* O vacancy with one H inside, in amorphous InZnO (cation ratio In:Zn = 1:5), charge +1, H coordinated by Zn at 1.80 Å and In at 1.91 Å, nearest-neighbour O of H at 3.01 Å: r2SCAN meta-GGA (remark: a learned potential made the glass; this method's wavenumbers just missed their lab check) highest harmonic vibrational frequency of H 1216 cm-1, Bader charge on H -0.45 e
* cubic copper [Fm-3m], interstitial O at the dislocation whose line lies at 60° to its 1/2⟨110⟩ Burgers vector, b = 1/2⟨110⟩, ξ ∥ ⟨110⟩, (111) glide plane, defect repeated periodically every 7.6 Å along the line: DFT (PBEsol) O nearest-neighbour distance at the dislocation core 1.95 Å, Löwdin Q(O), core site -1.06 e, distance of the lowest-energy site from the dislocation core centre 3.2 Å, Voronoi excess volume of its most favourable core site before segregation 4.4 %